We ran r²SCAN+rVV10 on Y3BiO6 in I41/acd and found that its magnetic moment per atom is 0.00 μ_B/atom. We ran r²SCAN on VSr5Sb4 in P1 (remark: the magnetic order is undecided) and found that its magnetic moment per atom is 0.03 μ_B/atom. We ran r²SCAN+rVV10 on InCuBi2O6 in P2/c and found that its magnetic moment per atom is 0.00 μ_B/atom. We ran r²SCAN on PdFe5 in P4/mmm and found that its magnetic moment per atom is 2.37 μ_B/atom. We ran r²SCAN+rVV10 on HfInYTe5 in P-3 and found that its magnetic moment per atom is 0.00 μ_B/atom. We ran r²SCAN on wurtzite AgBr in P63mc and found that its magnetic moment per atom is 0.00 μ_B/atom. When ZnCdMgO3 in P21 is calculated with r²SCAN, the magnetic moment per atom is 0.00 μ_B/atom. When GaHF4 in R3c is calculated with r²SCAN+rVV10, the magnetic moment per atom is 0.00 μ_B/atom.